DFT results

We ran an estimate of the branch point (r2SCAN+rVV10) on chalcopyrite BeSnAs2 (I-42d) and found that its branch-point energy E$_{BP}$ above the valence-band edge is 0.04 eV. When Ba2Ti6O11N2 (Cm) is calculated with r2SCAN meta-GGA, the magnetic moment is 0.00 μB/atom. We ran r2SCAN meta-GGA on L21 Co$_2$TaGa and found that its B$_0$ is 219 GPa. When P-3m1 CaCd2Sb2(0001) on R-3c Al2O3(0001) is calculated with r2SCAN+rVV10, the interfacial work of separation is 1.43 J/m^2, the shortest interatomic distance across the interface is 2.57 angstrom and the interface dipole barrier is 0.0117 eV. We ran r2SCAN+rVV10 with HSE06 band edges on InOF(100) grown on CuInS$_2$(110) and found that its barrier height for holes going from InOF to CuInS$_2$ is -2.65 eV and its barrier height for electrons going from CuInS$_2$ to InOF is -0.698 eV. When Al$_2$SbAs (I-42d) is calculated with HSE06 with spin-orbit coupling where it matters, averaged at 300 K, over all directions, the average effective mass of holes with the HSE06 hybrid functional is 0.51 m0. We ran r2SCAN+rVV10 with HSE06 band edges on OsAs$_2$(010) grown on Ga$_4$GeO$_8$(20-1), fit 2 and found that its barrier height for holes going from OsAs$_2$ to Ga$_4$GeO$_8$ is 2.84 eV and its barrier height for electrons going from Ga$_4$GeO$_8$ to OsAs$_2$ is -0.150 eV. We ran r2SCAN+rVV10 on Cu$_3$AsS$_4$(010) covered by Pb(111) (remark: this method failed a lab check: work of separation) and found that its interfacial work of separation is 0.704 J/m^2. When the SrHfO$_3$–PbTiO$_3$ heterointerface, coherently strained to (001)-oriented KNbO$_3$ is calculated with a dielectric-dependent hybrid with spin–orbit coupling, the barrier height for holes going from SrHfO$_3$ to PbTiO$_3$ is -1.52 eV, the calculated E$_g$(SrHfO$_3$) is 6.32 eV and the calculated E$_g$(PbTiO$_3$) is 2.36 eV. We ran DFT (PBEsol) on La$_2$ZrO$_5$ (Pnma) and found that its B$_0$ is 145 GPa. We ran r2SCAN meta-GGA on Nb5Al2C3 (R-3m) and found that its calculated band gap is 0.00 eV. When CaH$_2$(100) grown on Ge(111), fit 3 is calculated with r2SCAN+rVV10 with HSE06 band edges, the barrier height for holes going from CaH$_2$ to Ge is -2.09 eV and the barrier height for electrons going from Ge to CaH$_2$ is 1.37 eV.